Relaxed structures from a DFT study of these cases:
- an N vacancy with added F near the interface of Si3N4 on the polar faces of GaN
- an N vacancy near the interface of Si3N4 on the polar faces of GaN

They can include metastable forms and reference structures, such as a clean host or a free molecule. Learned potentials proposed many of the starting structures, and made any amorphous part.

A periodic cell (FGa75H21N145Si50, charge +1, net moment 1 μB), relaxed in r2SCAN:
292
Lattice="11.4786 0 0 -0.4415 11.4701 0 -0.2932 -0.2245 23.9293" pbc="T T T"
H 7.238 10.301 0.023
N 10.156 1.224 0.447
N 0.028 6.622 0.551
N 9.182 4.398 0.689
N 1.681 0.426 0.846
N 6.989 1.96 0.801
N 3.837 2.707 0.844
N 0.759 3.558 0.842
N 6.129 4.975 0.769
N 2.16 8.851 0.837
N 10.533 9.629 0.789
N 4.302 11.082 0.781
N 3.051 5.77 0.871
N 8.3 7.35 0.93
N 5.258 8.072 0.898
N 7.413 10.398 1.012
Ga 8.734 2.493 1.253
Ga 9.227 10.966 1.319
Ga 6.526 0.268 1.45
Ga 0.398 1.672 1.364
Ga 5.688 3.166 1.412
Ga 10.948 4.868 1.425
Ga 4.747 6.255 1.416
Ga 1.779 7.024 1.371
Ga 10.129 7.834 1.353
Ga 0.835 10.177 1.391
Ga 3.369 0.893 1.456
Ga 2.579 4.078 1.469
Ga 7.843 5.555 1.463
Ga 3.91 9.332 1.495
Ga 6.993 8.609 1.56
N 0.347 1.737 3.343
N 8.789 2.501 3.275
N 10.96 4.829 3.346
N 10.097 7.843 3.318
N 9.212 10.934 3.302
N 6.524 0.193 3.404
N 3.464 0.943 3.408
N 5.646 3.256 3.372
N 2.561 3.998 3.414
N 7.868 5.545 3.386
N 4.805 6.312 3.389
N 1.683 7.086 3.359
N 3.898 9.36 3.416
N 0.805 10.119 3.368
N 6.993 8.609 3.467
Ga 1.672 0.446 3.989
Ga 10.083 1.233 3.994
Ga 7.005 1.993 3.959
Ga 3.892 2.729 4.028
Ga 0.793 3.505 4.002
Ga 9.204 4.263 3.985
Ga 6.093 5.025 4.018
Ga 3.014 5.803 3.984
Ga -0.061 6.598 4.021
Ga 8.342 7.331 4.019
Ga 2.111 8.858 4.025
Ga 10.521 9.643 3.978
Ga 7.447 10.425 4.005
Ga 5.218 8.08 4.055
Ga 4.335 11.154 4.055
N 6.997 1.986 5.934
N 9.207 4.273 5.942
N 10.514 9.645 5.946
N 1.673 0.454 5.968
N 10.081 1.221 5.963
N 3.889 2.739 5.982
N 0.794 3.509 5.963
N 6.101 5.029 5.963
N 3.005 5.804 5.955
N -0.08 6.582 5.974
N 8.33 7.342 5.967
N 5.21 8.094 5.992
N 2.113 8.872 5.979
N 7.442 10.415 5.962
N 4.33 11.158 6.002
Ga 6.546 0.209 6.596
Ga 3.432 0.963 6.621
Ga 0.367 1.729 6.626
Ga 8.751 2.49 6.586
Ga 5.66 3.24 6.59
Ga 2.564 4.019 6.598
Ga 10.97 4.79 6.598
Ga 7.87 5.546 6.557
Ga 4.769 6.296 6.592
Ga 1.696 7.083 6.601
Ga 10.09 7.876 6.603
Ga 6.985 8.627 6.566
Ga 3.878 9.371 6.608
Ga 0.794 10.15 6.624
Ga 9.202 10.911 6.61
N 8.747 2.499 8.545
N 5.652 3.233 8.547
N 7.862 5.557 8.501
N 4.77 6.284 8.543
N 6.969 8.634 8.515
N 6.531 0.199 8.563
N 3.427 0.964 8.581
N 0.374 1.728 8.607
N 2.563 4.014 8.56
N 10.983 4.801 8.564
N 1.695 7.087 8.556
N 10.088 7.905 8.57
N 3.868 9.36 8.552
N 0.794 10.147 8.609
N 9.198 10.911 8.581
Ga 9.195 4.3 9.124
Ga 6.107 5.013 9.149
Ga 8.298 7.353 9.081
Ga 5.205 8.08 9.124
Ga 10.072 1.232 9.2
Ga 6.981 1.981 9.188
Ga 3.883 2.745 9.213
Ga 0.823 3.512 9.242
Ga 2.999 5.792 9.192
Ga -0.073 6.61 9.161
Ga 2.116 8.86 9.226
Ga 7.423 10.403 9.181
Ga 4.303 11.143 9.172
Ga 1.692 0.443 9.29
Ga 10.524 9.684 9.282
N 8.275 7.372 11.008
N 10.048 1.248 11.144
N 9.199 4.352 11.058
N 6.122 4.981 11.111
N 2.989 5.789 11.139
N -0.098 6.675 11.122
N 5.202 8.042 11.06
N 4.262 11.097 11.114
N 6.989 1.968 11.164
N 3.882 2.749 11.172
N 0.815 3.53 11.249
N 2.126 8.833 11.192
N 7.408 10.399 11.154
N 1.698 0.421 11.282
N 10.519 9.734 11.38
Ga 10.962 4.873 11.65
Ga 6.459 0.164 11.715
Ga 8.766 2.577 11.706
Ga 7.852 5.609 11.677
Ga 4.777 6.249 11.705
Ga 9.989 7.915 11.675
Ga 6.937 8.603 11.672
Ga 3.914 9.291 11.743
Ga 5.651 3.211 11.773
Ga 1.694 7.052 11.821
Ga 3.476 0.963 11.869
Ga 0.335 1.711 11.862
Ga 2.597 4.042 11.927
Ga 9.092 11.017 11.882
Ga 0.919 10.1 12.029
H 0.188 1.521 13.4
N 6.095 -0.003 13.549
H 3.772 1.119 13.454
N 8.966 2.999 13.559
N 10.854 5.247 13.607
N 8.162 5.839 13.59
N 4.999 6.091 13.606
N 6.846 8.316 13.562
N 2.952 4.234 13.802
N 1.645 7.02 13.779
F 10.723 7.96 13.826
N 4.063 8.714 13.755
N 9.022 0.015 13.927
N 5.574 3.132 13.857
H -0.003 4.506 14.011
N 1.551 9.767 13.972
H 6.548 3.369 14.083
Si 9.19 4.617 14.099
Si 8.249 7.488 14.057
H 4.32 9.651 14.11
Si 5.426 7.605 14.211
Si 4.551 4.629 14.356
Si 0.116 6.686 14.393
H 0.446 2.643 14.453
Si 2.456 8.35 14.507
H 9.322 10.996 14.48
Si 5.574 1.326 14.572
Si 6.956 11.197 14.617
Si 8.832 1.74 14.709
N 0.55 3.396 15.14
N 7.25 1.394 15.264
Si 2.188 3.867 15.274
Si 0.903 10.582 15.259
N 1.525 0.791 15.502
N 10.676 10.626 15.675
N 9.231 4.357 15.757
N 8.535 7.911 15.752
N 4.658 0.434 15.909
N 10.096 1.831 15.908
N 3.381 2.71 15.854
N 5.718 7.641 15.912
N 6.605 10.179 15.917
N 4.718 4.81 16.084
N -0.316 6.741 16.05
Si 10.621 3.446 16.183
N 2.836 8.033 16.193
Si -0.105 0.789 16.28
Si 3.024 1.151 16.291
H 9.085 5.127 16.399
N 1.964 5.224 16.403
Si 7.069 8.598 16.417
Si 9.835 7.572 16.867
Si 4.408 7.916 16.933
N 1.306 10.016 16.9
Si 5.285 10.855 16.928
Si 4.549 3.32 16.989
H 6.436 2.047 17.068
Si 3.468 5.377 17.205
Si 0.532 5.692 17.214
Si -0.349 10.187 17.303
N 11.086 4.17 17.632
Si 2.53 9.157 17.618
N 4.273 9.566 17.55
N 5.706 2.341 17.722
H 6.822 6.021 17.816
N 2.589 1.338 17.933
N 10.321 8.891 17.922
N -0.141 0.304 17.999
N 9.404 6.421 18.05
N 4.088 6.674 18.11
N 7.123 8.749 18.131
N 6.871 0.108 18.172
N 3.504 3.985 18.199
H 2.053 0.597 18.358
N 0.622 6.718 18.611
H 8.732 2.113 18.684
Si 7.935 5.971 18.776
Si 2.679 2.716 18.945
Si 7.391 10.345 18.875
N 9.642 2.178 19.132
Si 10.063 3.854 19.073
Si 5.926 1.259 19.159
N 8.364 4.411 19.329
N 2.119 8.829 19.342
Si 10.372 0.663 19.428
Si 10.567 6.488 19.365
N 8.996 10.646 19.495
Si 10.122 9.271 19.636
Si 6.516 8.108 19.709
Si 4.291 6.256 19.838
N 4.989 -0.08 19.952
N 1.305 3.013 19.971
Si 1.616 7.252 19.968
N 3.825 2.282 20.121
N 10.928 4.958 20.08
N 5.438 4.882 20.17
N 7.511 6.84 20.228
N 2.579 5.845 20.286
N 9.904 7.746 20.304
N 4.91 7.907 20.269
N 6.652 9.735 20.305
N 6.414 2.46 20.372
Si 7.122 4.029 20.439
N 2.15 0.304 20.511
Si 1.13 4.637 20.625
N -0.019 9.87 20.584
Si 1.728 10.049 20.587
Si 3.785 0.723 20.8
Si 4.907 3.348 20.764
Si 4.791 9.721 20.802
N 10.997 0.916 21.14
Si 1.137 1.581 21.063
H -0.384 10.679 21.106
Si 8.701 7.35 21.467
H 0.168 8.221 21.531
N 0.709 7.357 21.576
N 3.148 9.862 21.675
Si 7.269 10.076 21.912
N 8.371 0.267 22.14
N 7.368 4.295 22.176
N 0.774 4.817 22.33
N 8.213 8.726 22.311
N 4.522 3.623 22.418
N 9.551 6.013 22.363
N 5.54 10.133 22.4
H 7.567 0.807 22.481
N 4.085 0.926 22.476
Si 9.806 1.244 22.505
N 1.679 2.288 22.544
N 10.123 3.02 22.521
H 5.497 6.111 22.566
Si -0.161 6.226 22.661
Si 8.972 4.383 22.843
Si 5.789 4.713 22.949
Si 4.06 10.814 22.961
Si 3.432 2.393 23.052
Si 0.382 3.338 23.05
H 1.923 8.623 23.744
H 10.17 9.388 23.697
H 7.954 7.277 23.848
H 5.003 7.902 23.807
